Calculated properties

## w-AlN, point defect $\mathrm{As_{N}}$, charge +3, spin 1/2, about C1 symmetry, nucleus: Al with 4 N at 1.87 to 1.97 Å, 3.13 Å from the atom with the most spin
DD-PBE0 on HSE06 geometries results
²⁷Al nuclear quadrupole coupling constant (NQCC): 8.46 MHz
atomic spin population (Voronoi partitioning): 0.004 electrons

## α-Al$_2$O$_3$, $\mathrm{N_{O}}$-$\mathrm{N_{O}}$ complex, charge +1, spin 1/2, about C1 symmetry, nucleus: Al with 5 O at 1.84 to 1.98 Å and 1 N at 2.00 Å, 2.83 Å from the atom with the most spin
DD-PBE0 on HSE06 geometries results
²⁷Al nuclear quadrupole coupling constant (NQCC): 2.86 MHz
atomic spin population (Voronoi partitioning): 0.031 electrons